Q: What does DFT (PBEsol) give for a neutral I vacancy in SrCaNI in P63mc (32-atom cell, from the pure elements)?
A: The energy of formation is 3.40 eV.

Task: estimate the HSE06 hybrid DFT result for a neutral Ga antisite on the Ca site in Ca$_{2}$PtZn$_{3}$Ga$_{4}$ in P$\bar{4}$m2, tetragonal (30-atom host supercell, chemical potentials taken from the elemental phases) (remark: doubtful: it includes the strain energy of another functional's geometry).
Answer: energy of formation 2.47 eV

Q: What does PET-MAD-S 1.6 (machine-learned potential) give for neutral interstitial Pt in SrPt$_{4}$ZnSb in P$\bar{1}$, triclinic (42-atom host supercell, chemical potentials taken from the elemental phases)?
A: The energy of formation is 2.07 eV.

Q: What does r2SCAN+rVV10 give for a neutral Mn vacancy in MnAl$_{5}$ in P$\bar{6}$2m, hexagonal (36-atom cell, Mn-rich growth conditions) (remark: doubtful: the cells may be in different spin or electronic states, so their differences needn't come from the stated change)?
A: The energy of formation is 1.81 eV.

Q: What does DFT (PBEsol) give for a neutral S-on-Se antisite (site 1 of 3) in Cd2Hg2SSe3 in P3m1 (32-atom cell, from the pure elements)?
A: The energy of formation is -0.09 eV.

Q: What does PET-OMat-S (machine-learned potential) give for a neutral Pd antisite on the Sc site in Sc$_{2}$Pd$_{8}$Te in P4/mmm, tetragonal (33-atom host supercell, chemical potentials taken from the elemental phases)?
A: The energy of formation is 3.22 eV.

Task: estimate the DFT-LDA result for a neutral Pb vacancy in lead polonide in Fm$\bar{3}$m, cubic (32-atom cell, Po-rich growth conditions).
Answer: energy of formation 1.32 eV

Q: What does DFT (PBEsol) give for a neutral Nb antisite on the Zr site (next to 3 C and 3 N) in Zr$_{4}$NbCN$_{4}$ in R$\bar{3}$m, rhombohedral (30-atom host supercell, chemical potentials taken from the elemental phases) (remark: doubtful: it relaxed to a cell whose proportions differ from the given one's by over 8%)?
A: The energy of formation is 1.03 eV.